{"compound": "NiFe", "space_group": "R-3m", "method": "DFT (PBEsol)", "net magnetic moment [μB per atom]": 1.61, "experiment": "Fe0.5Ni0.5 (alloy, Fm-3m): saturation moment per atom 1.56 μB (single crystal, 300 K, disordered, volume magnetization)"}
{"compound": "ReSTe", "space_group": "P-6m2", "system": "P = 4 GPa", "method": "r2SCAN+rVV10", "net magnetic moment [μB per atom]": 0.14}
{"compound": "MnFeCoNi", "space_group": "Pmmm", "method": "DFT (PBE)", "net magnetic moment [μB per atom]": 2.15, "experiment": "MnFeCoNi (fcc, Fm-3m): saturation moment per atom 0.19 μB (as-cast, not at 0 K)"}
{"compound": "Sn2FeTaO6", "space_group": "P4/mmm", "method": "WC", "remark": "not the ground state", "net magnetic moment [μB per atom]": 0.39}
{"compound": "BaNi2P2O8", "space_group": "R-3", "system": "+1.5% biaxial strain in the (10-10) plane, other dimensions held", "method": "DFT (r2SCAN)", "net magnetic moment [μB per atom]": 0.00}
{"compound": "CoO", "space_group": "P42/mmc", "method": "DFT (PBE)", "net magnetic moment [μB per atom]": 0.21}
{"compound": "MoReS4", "space_group": "P-6m2", "system": "P = 3 GPa", "method": "r2SCAN+rVV10", "net magnetic moment [μB per atom]": 0.13}
{"compound": "TiWCN", "space_group": "P3m1", "system": "-1% strain applied along the [0001] axis", "method": "DFT (PBE)", "net magnetic moment [μB per atom]": 0.20}